With r²SCAN with spin–orbit coupling, we obtain for Ba3PN [P6_3/mmc] a split-off energy Δso of 0.11 eV, a valence-band spin splitting of 0.00 meV, a coefficient α of the SOC-induced valence-band spin splitting of 0.00 eV Å, a SOC-induced conduction-band spin splitting of 0.00 meV and a conduction band spin splitting parameter αc of 0.00 eV Å. Calculations on Ca2MgAsP [Cmc2_1] with r2SCAN meta-GGA yield a pressure coefficient of the band gap dE_g/dP of -84.5 meV/GPa, a calculated dE_g/d ln V of 3.94 eV, a calculated derivative of the smallest direct gap with respect to ln V of 3.26 eV and a bulk modulus of 46.6 GPa. With r2SCAN meta-GGA, we obtain for Fe5AlSi4 [P4/mmm] an interband ε2 at 3 eV of 15 and an interband ε2 at 5 eV of 6.9. With r²SCAN+rVV10, we obtain for Na2LaInI6 [R3] a number of 5p electrons per iodine atom in filled states of 5.4 and an occupied I 5p band centre relative to the VBM of -1.92 eV.